| compound | space group | case | measured | theory | remark | result |
|---|---|---|---|---|---|---|
| CaAgZnSi2 | I-4m2 | -1.5% biaxial strain in the (001) plane | - | r2SCAN | - | average DOS within approximately ±0.2 eV of the Fermi level 0.175 states/eV per atom; total energy per atom referenced to zero strain 4.123 meV atom⁻¹; average in-plane normal stress (+ tensile, − compressive) -2.393 GPa |
| lithium platinate (Li₂PtO₃) | C2/m, monoclinic | - | - | PBEsol | - | static relative permittivity 19 |
| Zr₃Ti₂NbN₆ | P3m1, trigonal | - | - | MACE-MPA-0 (machine-learned potential) | - | wavenumber of the lowest-lying optical phonon at the Brillouin zone centre (negative if imaginary) 83.59 cm-1 |
| SrIr2O6 | P-31m | - | - | r2SCAN | doubtful | volume per atom 14 Å³ per atom |
| ScAs₃Se₂Te₄ | R3m, rhombohedral | - | - | vdW-DF-cx | - | volume per atom 26 Å³ per atom |
| YInV2O8 | I-4 | - | - | PBEsol | - | B0 157 GPa |
| La₂Fe₂Al₂C | C2/m, monoclinic | - | - | HSE12s | - | average DOS within approximately ±0.2 eV of the Fermi level 0.287 states/eV per atom; Voigt–Reuss–Hill shear modulus 46.38 GPa; E_Hill 115.0 GPa; Voigt-Reuss-Hill Poisson ratio ν_VRH 0.240; polycrystalline longitudinal elastic wave velocity vl 4.893 km s⁻¹; transverse elastic wave velocity in the polycrystal 2.862 km s⁻¹ |
| Al₂SnSe | I4̄2d, tetragonal | - | - | r2SCAN+D3(BJ) | - | CBM effective mass 0.36 m₀ |
| ordered Sc₀.₈₇₅Al₀.₁₂₅N | P4/mmm, tetragonal | - | - | HSE06 | - | volume per atom 11 Å³ per atom |
| LN (LiNbO₃) | P1̄, triclinic | - | LiNbO3 (R3c): electronic permittivity = 4.5 (single crystal, at 1060 nm, square of refractive index at 1.06 um), refractive index = 2.31 | r2SCAN+D3(BJ) | - | mean electronic dielectric constant ε∞ 3.953; orientationally averaged refractive index in the long-wavelength limit 1.988 |
| Sc₃Ru₂Cu | P4/mmm, tetragonal | - | - | PBEsol | - | volume per atom 16 Å³ per atom |
| SrMn₂C₂ | I4/mmm, tetragonal | - | - | PBEsol | doubtful: it relaxed to a cell whose proportions differ from the given one's by over 8% | transverse elastic wave velocity in the polycrystal 3.440 km s⁻¹; elastic-constant Debye temperature TD 483.2 K |